Simulation summary

| Formula | Space group | Case | Theory | Remark | Result |
|---|---|---|---|---|---|
| elementary step Ta(CH₃)₃Cl₂(ads) + Al(ads) → Ta(CH₃)₃Cl(ads) + AlCl(ads) on Al-terminated Al₃Ta(110) at a precoverage of 17.2 Al nm⁻² | - | slab area 1.4 × 10⁻¹⁴ cm² per cell | RPBE//rev-vdW-DF2 | a lower path, on which other bonds change too, may exist; the clean surface's value is doubtful; it binds differently on the clean surface | energy of the transition state less that on the clean surface, both relative to the gas 0.82 eV |
| a-SiO₂ surface at a coverage of 4.1 OH/nm² | - | band of the antisymmetric deformation of CH3 bonded to C (3 modes per cell) at the reacting site before the step O-H* + (O)2Hf(NEtMe)2* → (O)3Hf(NEtMe)* + HNEtMe (earlier: Hf(NEtMe)4 binds at O-H and loses NEtMe as HNEtMe, then the grafted group loses NEtMe as HNEtMe to another O-H), computational cell 1.5 nm² in area | PBEsol | not checked against measurements; one small patch, and a learned potential made the glass; rough, from few k-points | infrared intensity (per cell, summed over both in-plane directions) 25 km/mol |
| HCHO adsorbed on the (0001) surface of Ru precovered with 1.9 chd per nm² | - | 1.59 nm² cell, chd: 1,3-cyclohexadiene | optB88-vdW//rev-vdW-DF2 | the same calculation in rev-vdW-DF2 missed its lab check on clean surfaces; the clean surface's cell may differ in width | change in adsorption energy from the clean surface (positive if weaker) -0.10 eV |
| amorphous In-Ga-Zn oxide (In:Ga:Zn = 2:1:3) | - | O atom (bonded to 1 In, 1 Ga and 1 Zn at 1.81 to 2.16 Å), defect-free, quenched sample 5 | r2SCAN | such values missed their lab check; a learned potential made the glass | quadrupole coupling C_Q of ¹⁷O 4.13 MHz; field-gradient asymmetry η 0.89 |
| Au(111) (clean surface) | - | surface Au atom (bonded to 2 H and 9 Au; 0.2 Å above the adsorbate-free surface's top heavy atom) beside the adsorbed product of the step H2 → H* + H* (H2 dissociates at a bond to H), adsorbate coverage of 0.86 per nm² | r²SCAN ΔSCF on r²SCAN+rVV10 geometries | the real surface's full reconstruction is left out; the product may have lower forms | core-level Au 4f7/2 binding energy (from the Fermi level, calibrated to one measured line) 83.98 eV; core-level Au 4f7/2 binding-energy shift (relative to the substrate's own line) 0.04 eV; initial-state part of the Au 4f7/2 shift (relative to the substrate's own line) 0.07 eV; final-state (screening) part of the Au 4f7/2 shift (relative to the substrate's own line) -0.03 eV |
| amorphous Ga-Zn-O with Ga:Zn = 1:2 | - | O atom (bonded to 3 Zn; 2.81 Å from the defect) at interstitial H (charge -1; as a hydroxyl; nearest metals Ga at 2.5 Å, Zn at 2.6 Å, Zn at 2.7 Å, Zn at 2.8 Å and Ga at 2.8 Å) | r2SCAN | not checked against measurements; a learned potential made the glass; metals trap two of the electrons, and in HSE06 such forms are almost never as stable as charge +1; without the cell's charged background, about 0.2 eV higher per unit of positive charge; with the core hole its sign may differ | initial-state O 1s binding-energy shift (relative to its element's mean in the defect-free film) -0.39 eV; initial-state O 1s binding-energy shift (relative to the same atom without the defect) 0.10 eV |
| gas-phase dissociation CrO2(NMe2)2⁻ → CrO2(NMe2) + NMe2⁻ | - | - | ωB97M-V//ωB97X-D3(BJ) | not checked against measurements; the double hybrid and the other functionals disagree | dissociation energy at 0 K 3.89 eV |
| solid Pr(C5H4SiMe3)3 (C5H4SiMe3 has SMILES C[Si](C)(C)c1cc[cH-]c1) | - | molecular crystal, space group Pbca, Z = 8 | rev-vdW-DF2 | - | mean Pr-C bond length 2.797 Å; shortest intermolecular C-H contact 2.69 Å; shortest intermolecular H-H contact 2.21 Å; shortest intermolecular C-C contact 3.46 Å |
| zinc-blende ZnS | F-43m | Al on Zn's site, in the growth that favours it most, with chemical potentials relative to the elements of -0.28 eV for Al and 0 eV for Zn | r²SCAN with HSE06 band edges | not checked against measurements | formation energy with Fermi level at valence band top (charge +1) -1.99 eV; formation energy with Fermi level at valence band top (charge -1) 5.40 eV; formation energy with Fermi level in mid gap -0.30 eV |
| amorphous In-Ga-O with In:Ga = 1:2 | - | O atom (bonded to 1 In and 2 Ga; 2.21 Å from the defect) at interstitial H (charge +1; as a hydroxyl; nearest metals Ga at 2.3 Å, Ga at 2.4 Å, In at 2.8 Å, Ga at 3.0 Å and Ga at 3.0 Å) | r2SCAN | not checked against measurements; a learned potential made the glass; without the cell's charged background, about 0.2 eV higher per unit of positive charge; with the core hole its sign may differ | initial-state O 1s binding-energy shift (relative to its element's mean in the defect-free film) 0.67 eV; initial-state O 1s binding-energy shift (relative to the same atom without the defect) 0.18 eV |
| hexagonal MoTe₂ | - | interstitial H (Hᵢ) | r²SCAN+rVV10 with HSE06 band edges | - | transition level above valence band (+1/0) 0.99 eV; transition level below conduction band (+1/0) 0.20 eV |
| V₂AlC | #194 | N at a vacancy trap on the Al sublattice, N adjacent to 2 Al and 2 V | r2SCAN | not checked against measurements | binding energy of interstitial N to the vacancy (positive if they attract, without zero-point energy) 0.21 eV; binding energy of interstitial N to the vacancy (positive if they attract, with zero-point energy) 0.23 eV |
| amorphous InGaZnO4 (cooled at 3 K/ps) | - | O atom (of those within 4 Å) whose 1s level changes most at interstitial H (charge -1) | r²SCAN ΔSCF | not checked against measurements; a learned potential made the glass; without the cell's charged background, about 0.2 eV higher per unit of positive charge; most sites include a lasting rearrangement of the glass; most sites probably have a lower form | core-level O 1s binding-energy shift (relative to its element's mean in the defect-free film, mean over 31 sites) -0.30 eV; core-level O 1s binding-energy shift (relative to its element's mean in the defect-free film, lowest of 31 sites) -1.11 eV; core-level O 1s binding-energy shift (relative to its element's mean in the defect-free film, highest of 31 sites) 0.75 eV; core-level O 1s binding-energy shift (relative to its element's mean in the defect-free film, mean over the 5 sites where it's bonded to 1 In and 2 Ga) -0.27 eV |
| ordered Hf₀.₅Zr₀.₅O₂ | #7 | Ta–Al defect pair (TaHf–AlZr), polar orthorhombic phase, Hf and Zr in alternate (001) planes, charge +1, spin 1/2, about C1 symmetry, nucleus: Zr with 7 O at 2.04 to 2.48 Å, 2.48 Å from the atom with the most spin | r²SCAN on HSE06 geometries | hardly checked against measurements for such a metal; a lower, rearranged state exists; the isotropic part lacks core polarization; in a test radical the isotropic part was over 25% off the all-electron value | axial ⁹¹Zr hyperfine coupling b (A∥ = a + 2b) -0.34 MHz |
| bulk InAs (F-43m) in which 1.56% of the indium sites are occupied by aluminum (impurity density 2.8×10²⁰ cm⁻³) | - | periodically arranged neutral impurities, cell dimensions from r2SCAN+rVV10 for the undoped crystal, no spin-orbit interaction | TASK on r²SCAN geometries | not checked against measurements | shift of the valence band edge on doping (aligned at the host's cores) -0.011 eV; spectral weight kept by the valence band edge 99 %; share of the valence band edge on Al 0.1 %; shift of the conduction band edge on doping (aligned at the host's cores) 0.010 eV; spectral weight kept by the conduction band edge 100 %; share of the conduction band edge on Al 0.5 % |
| cubic GaAs | - | Te–B defect pair (TeAs–BGa), charge +1, atom: B with 3 As at 2.15 Å and 1 Te at 2.39 Å, part of the defect | r2SCAN | - | Bader charge of B (ground state) 0.20 e |